When the (0 1 0) surface of Ge4Si3C (Cm) (7.5 Å film) is calculated with PET-OMat-S (machine-learned potential), the surface energy σ is 0.84 J m⁻².
We ran GGA-PBE on the (0001) surface of NbMo2 (P-3m1) (8.4 Å film) and found that its surface energy σ is 3.09 J m⁻².
We ran GGA-PBE on the (11-20) surface of In4AlP3As2 (R3m) (8.4 Å film) and found that its surface energy σ is 0.54 J m⁻².
When the (11-20) surface of KInS2 (R-3m) (5.8 Å film) is calculated with DFT-LDA (remark: doubtful: it includes the strain energy of another functional's geometry), the surface energy σ is 0.56 J m⁻².
When the (111) surface of HfRh3 (Pm-3m) (6.8 Å film) is calculated with PET-OMat-S (machine-learned potential), the surface energy σ is 1.99 J m⁻².
We ran r²SCAN on the (1 1 0) surface of Ru2Pt (C2/m) (7.8 Å film) (remark: doubtful: it includes the strain energy of another functional's geometry) and found that its surface energy σ is 2.90 J m⁻².
When the (0 0 1) surface of pyrite-type PdAs2 (8.9 Å film) is calculated with r²SCAN (remark: doubtful: it includes the strain energy of another functional's geometry), the surface energy σ is 0.95 J m⁻².
When the (0 1 0) surface of TiW2 (Cmmm) (6.7 Å film) is calculated with EAM (force field), the surface energy σ is 1.84 J m⁻².
When the (100) surface of TiSiO4 (Pmn21) (7.0 Å film) is calculated with GGA-PBE (remark: doubtful: it includes the strain energy of another functional's geometry), the surface energy σ is 1.59 J m⁻².
We ran GGA-PBE on the (11-20) surface of Ga2NP (P3m1) (5.3 Å film) (remark: doubtful: it includes the strain energy of another functional's geometry) and found that its surface energy σ is 0.56 J m⁻².
We ran SevenNet-l3i5 (machine-learned potential) on the (11-20) surface of Al2CTe (R3m) (10.8 Å film) and found that its surface energy σ is 0.46 J m⁻².
When the (11-20) surface of CdPbSeTe (P3m1) (6.9 Å film) is calculated with optB88-vdW (remark: doubtful: it includes the strain energy of another functional's geometry), the surface energy σ is 0.26 J m⁻².